Calculated properties

formula; method; remark; segregation energy from the same defect in bulk IrAl (negative if bound) [eV]
diffusion of an interstitial Ir atom along the Σ5[001](310) symmetric tilt GB in IrAl (CsCl structure); RPBE; not checked against measurements; -6.89